Simulation summary

Formula; System; Method; Remark; Result
bare α-quartz SiO₂(0001) reconstructed with surface Si-O-Si bridges; "band of the Si-N stretch of N bonded to two C and Si (mixed with the symmetric N-C stretch of CH3 bonded to N; motion of the slab's own bonds; one mode per cell) at the reacting site after the step SiMe3(NMe2) → SiMe3* + NMe2*, 1.4 nm² surface cell"; rev-vdW-DF2; "not checked against measurements; the product may have lower forms; less sure, as it couples to atoms that were held"; infrared intensity (per cell, field normal to the surface) 15 km/mol
β-phase Si₃N₄ (0001) surface with areal densities of 6.0 NH₂/nm² and 6.0 NH/nm²; "band of the wag of NH2 bonded to Hf and Si (the higher in wavenumber of 2 such; one mode per cell) at the reacting site after the step N-H* + N-Hf(NH2)3* → (N)2Hf(NH2)2* + NH3 (earlier: HfCl4 binds at N-H and loses Cl as HCl, then NH3 replaces the grafted group's Cl with NH2, releasing HCl (three times)), 1.5 nm² surface cell"; rev-vdW-DF2; "not checked against measurements; the product may have lower forms"; infrared intensity (per cell, field normal to the surface) 19 km/mol
Si(111) with adsorbed H covering the rest of the surface; band of the antisymmetric Si-H stretch of SiH3 bonded to Si (one mode per cell) at the reacting site after the step Si2H6(g) → Si2H5* + H* (at two neighbouring top atoms (bare Si and bare Si)), 1.2 nm² surface cell; PBEsol; "not checked against measurements; the product may have lower forms; rough, from few k-points"; infrared intensity (per cell, summed over both in-plane directions) 89 km/mol
ruthenium(0001) carrying a quarter monolayer of oxygen in hcp hollows, (2×2); "band of the bend of CH bonded to two C and Pt (the 6th highest in wavenumber of 7 such; 2 modes per cell) at the reacting site after the step Pt(MeCp)Me3 → Pt(MeCp)Me2* + Me*, 1.0 nm² surface cell"; PBEsol; "not checked against measurements; the product may have lower forms"; infrared intensity (per cell, field normal to the surface) 4.4 km/mol
bare Ir(111) surface; band of the umbrella of CH3 bonded to Si (3 modes per cell) at the reacting site before the step Cl* + SiMe3* → SiMe3Cl (earlier: SiMe3Cl dissociates at its bond to Cl), 1.0 nm² surface cell; PBEsol; not checked against measurements; infrared intensity (per cell, field normal to the surface) 4.6 km/mol